LDA predicts that PtSSe₃Sn [No. 6] has a calculated smallest direct gap of 0.735 eV.

r²SCAN predicts that CGe₂Si₇ [No. 44] (sheared by +1.5% between the [010] and [100] axes) (remark: doubtful: the gap is so narrow that the bands may be crossed or inverted) has a calculated smallest direct gap of 0.102 eV.

GW (G0W0@PBE) predicts that Ruddlesden-Popper Sr2TiO4 [I4/mmm] (+1.5% biaxial strain in the (001) plane) has a calculated smallest direct gap of 3.925 eV.

HSE predicts that Be₄CdSSe₄ [No. 160] has a calculated smallest direct gap of 2.350 eV.

r²SCAN gives CuO₅PZr [No. 15] a calculated smallest direct gap of 2.303 eV.

HSE gives Br₂Pb₃Te₂ [No. 12] (+1.5% biaxial strain parallel to (001)) a calculated smallest direct gap of 1.591 eV and a median photon energy hν for optical transitions of 3.536 eV.

CAM-B3LYP gives As₄CsN₃O₆ [No. 191] (sheared by +5.4% between the [1-100] and [11-20] axes) a calculated smallest direct gap of 7.463 eV.

rev-vdW-DF2 predicts that MgO₆Pb₅ [No. 99] (at 3 GPa) has a calculated smallest direct gap of 1.836 eV.